Calculated properties

the reaction cyclo[C(CHC)CHCHCHCH]* → cyclo[C(CC)CHCHCHCH]* + H* on Mo(110) / r²SCAN+rVV10//rev-vdW-DF2 (remark: not checked against measurements) / Δ$_{r}$E for separately adsorbed species -0.27 eV
H-covered Si(001)-2×1, reaction H* + H* → H2(g) (recombinative desorption) at the two atoms of one dimer (Si-H and Si-H), 2.36 nm² cell / RPBE//r²SCAN+rVV10 (remark: not checked against measurements) / reaction energy with products at infinite separation 1.85 eV / reaction energy ΔE before by-product desorption, products adsorbed 1.86 eV / energy required to desorb the gaseous product -0.02 eV
the reaction CF3C(O)O* → CF3CO* + O* on Rh(211) / rev-vdW-DF2 (remark: not checked against measurements) / Δ$_{r}$E for separately adsorbed species 0.24 eV
amorphous SiO$_{2}$ with 4.1 OH/nm², reaction Ru(tmm)(CO)3 → Ru(tmm)(CO)2* + CO (Ru(tmm)(CO)3 = tricarbonyl(trimethylenemethane)ruthenium) at a full inhibitor layer of butanoic acid (bound by nPrCOOH + OH* → C4H7O2* + H2O; 3.4 per nm²), cell footprint 1.45 nm² / r²SCAN+rVV10 (remark: not checked against measurements; one patch of a glass that a learned potential made; the slab has a lower form) / reaction energy from the separated reactants to the adsorbed products 1.17 eV
the reaction Ti(CH3CH(CH3)O)2* → Ti(CH3CH(CH3)O)* + CH3CH(CH3)O* on Si-terminated C54-TiSi2(111) / optB88-vdW//rev-vdW-DF2 (remark: this method puts whole depositions too far uphill) / Δ$_{r}$E for separately adsorbed species 0.13 eV
the reaction NH3* → NH2* + H* on Ru(0001) precovered with 2.9 tmm per nm², 1.02 nm² cell, tmm: trimethylenemethane / RPBE//rev-vdW-DF2 (remark: not checked against measurements) / Δ$_{r}$E for separately adsorbed species -0.23 eV
bond scission of adsorbed CNC(CH3)NC that gives CNC(CH2)NC* and H* on cobalt (0001) / RPBE//rev-vdW-DF2 (remark: not checked against measurements) / Δ$_{r}$E for separately adsorbed species 0.74 eV
the reaction ScI* + H* → Sc* + HI* on Al/Sc-terminated Al3Sc(111) / RPBE//rev-vdW-DF2 (remark: this method puts whole depositions too far uphill) / Δ$_{r}$E for separately adsorbed species 2.60 eV
reaction W(CH3C(CH2)(CH3)N)((CH3)3CN)(N(CH3)2)2* → W((CH3)3CN)(N(CH3)2)2* + CH3C(CH2)(CH3)N* on W(110) / rev-vdW-DF2 (remark: this method puts whole depositions too far uphill) / Δ$_{r}$E for separately adsorbed species -1.34 eV
AlH$_{2}$* → AlH* + H* on the Al-terminated θ-CuAl$_{2}$(001) surface / r²SCAN+rVV10//rev-vdW-DF2 (remark: this method puts whole depositions too far uphill) / Δ$_{r}$E for separately adsorbed species 0.28 eV
hydroxylated monoclinic HfO$_{2}$(-111) with 2.3 terminal and 2.3 bridging OH/nm², reaction O-Hf(NMe2)3* → O-Hf(NMe2)(NMeCH2)* + HNMe2 (hydrogen transfer between ligands; following O-H* + Hf(NMe2)4 → O-Hf(NMe2)3* + HNMe2; the grafted Hf is bonded to two O of the surface), cell cross-section 1.31 nm² parallel to the surface / HSE06-D3(BJ)//r²SCAN+rVV10 (remark: not checked against measurements) / reaction energy with products at infinite separation 2.31 eV / reaction energy ΔE before by-product desorption, products adsorbed 1.05 eV / energy required to desorb the gaseous product 1.26 eV
the reaction RhCl(CO)2* → RhCl(CO)* + CO* on Si-terminated MnP-type RhSi(011) (axes b < a < c) / optB88-vdW//rev-vdW-DF2 (remark: this method puts whole depositions too far uphill) / Δ$_{r}$E for separately adsorbed species 0.07 eV
CH$_{2}$C(CH$_{2}$)NC* decomposition to CH$_{2}$CCH$_{2}$* + CN* on an Ni-terminated δ-Ni$_{2}$Si(100) slab with axes labelled so that b < a < c / rev-vdW-DF2 (remark: not checked against measurements) / Δ$_{r}$E for separately adsorbed species 0.07 eV
splitting of chemisorbed TiBr$_{4}$ into adsorbed TiBr$_{3}$ and a bromine adatom on Al-terminated Al$_{3}$Ti(110) / optB88-vdW//rev-vdW-DF2 (remark: this method puts whole depositions too far uphill; the program warned about an electronic state) / Δ$_{r}$E for separately adsorbed species 0.18 eV
amorphous Si$_{3}$N$_{4}$ with 4.3×10¹⁴ cm⁻² NH$_{2}$ and 4.3×10¹⁴ cm⁻² NH, reaction N-H* + Hf(OtBu)4 → N-Hf(OtBu)3* + tBuOH (Hf(OtBu)4 = tetrakis(tert-butoxo)hafnium) at a full inhibitor layer of acetic acid (bound by AcOH + NH2* → C2H3O2* + NH3; 4.3 per nm²), cell footprint 1.16 nm² / HSE06-D3(BJ)//r²SCAN+rVV10 (remark: not checked against measurements; its edge-sharing tetrahedra may be unusually reactive; one patch of a glass that a learned potential made; the slab has a lower form) / overall energy change of reaction from isolated reactants to isolated products 1.23 eV
the reaction Cu(Cp)* + H* → Cu* + CpH* on Cu(111) / RPBE//rev-vdW-DF2 (remark: this method puts whole depositions too far uphill) / Δ$_{r}$E for separately adsorbed species 1.02 eV
Si(001) 2×1 surface without co-adsorbates, reaction PH2* → PH* + H* (decomposition of an adsorbed fragment; the group's H moves to a surface Si atom that is two bonds from its site, and its P atom bonds to a surface Si atom that is two bonds from its site) at the two atoms of one dimer (Si-PH2 and Ge-H), cell cross-section 2.36 nm² parallel to the surface / RPBE//r²SCAN+rVV10 (remark: not checked against measurements; a bare dimer is flat rather than buckled in some state) / reaction energy 0.01 eV / energy of reaction to the product, lowest-energy site found -0.47 eV
reaction H2* + I* → HI* + H* on Al-terminated γ-TiAl(110) / rev-vdW-DF2 (remark: not checked against measurements) / Δ$_{r}$E for separately adsorbed species 0.65 eV
dissociation of adsorbed Al(Me-amd)I2 into adsorbed AlI$_{2}$ and adsorbed Me-amd on the Al/Co-terminated (110) surface of CoAl, Me-amd: N,N'-dimethylacetamidinate / RPBE//rev-vdW-DF2 (remark: this method puts whole depositions too far uphill; an adsorbate has partly split; a bond is so stretched that an adsorbate may be little more than its pieces) / Δ$_{r}$E for separately adsorbed species 0.71 eV
elementary step Mo(NH$_{2}$)I$_{3}$* → Mo(NH$_{2}$)I$_{2}$* + I* on β-Mo$_{2}$N(001) (Mo/N termination) / optB88-vdW//rev-vdW-DF2 (remark: this method puts whole depositions too far uphill; the program warned about an electronic state; close to its periodic image, so may depend on the cell's size) / Δ$_{r}$E for separately adsorbed species -0.44 eV
otherwise H-covered (0001) surface of 4H-SiC, reaction SiHCl3(g) → SiHCl2* + Cl* (dissociative adsorption) at two neighbouring top atoms (bare Si and bare Si), cell cross-section 0.98 nm² parallel to the surface / ωB97M-V//r²SCAN+rVV10 (remark: not checked against measurements; its electronic state is in doubt) / energy of the product relative to the separated reactants -3.43 eV
hydroxylated monoclinic ZrO2(-111), with 4.5 bridging OH per nm², reaction O-H* + Hf(NMe2)4 → O-Hf(NMe2)3* + HNMe2 (Hf(NMe2)4 = tetrakis(dimethylamido)hafnium) at a full inhibitor layer of acetic acid (bound by AcOH + OH* → C2H3O2* + H2O; 4.5 per nm²), less one molecule per cell,, 1.33 nm² cell / ωB97M-V//r²SCAN+rVV10 (remark: not checked against measurements) / reaction energy from the separated reactants to the adsorbed products -1.89 eV / overall energy change of reaction from isolated reactants to isolated products -2.15 eV
CH$_{3}$CCHC(CH$_{2}$)O(ads) → CH$_{3}$CCHCCH$_{2}$(ads) + O(ads) on NiSi(111) with mixed Ni/Si termination / optB88-vdW//rev-vdW-DF2 (remark: not checked against measurements) / Δ$_{r}$E for separately adsorbed species -1.34 eV
dissociation of adsorbed CH$_{3}$CH$_{2}$CH$_{2}$C into adsorbed CH$_{3}$CH$_{2}$CHC and H on Ir(111) / r²SCAN+rVV10//rev-vdW-DF2 (remark: not checked against measurements) / Δ$_{r}$E for separately adsorbed species -0.13 eV